Simulation summary

| crystal | space group | system | method | remark | result |
|---|---|---|---|---|---|
| AgAuCl4 | - | neutral Cl-on-Au antisite in a sheet, 36-atom cell | DFT-r2SCAN | - | ionization potential 7.0 eV |
| hexagonal Sc6PtTe2(10-10) surface | P-62m | 20.1 Å film | DFT-PBEsol | - | surface energy 1.0 J/m2 |
| orthorhombic InGa3P3Sb | Pmm2 | - | r2SCANh | - | computed widest gap near the Fermi level 0.789 eV; computed gap between filled and empty levels 0.789 eV |
| trigonal GeSb4Se7 | P-3m1 | Te_Se defect (site 3 of 4), 1 in 28 | M06-2X | doubtful | computed widest gap near the Fermi level 2.340 eV; computed gap between filled and empty levels 2.340 eV |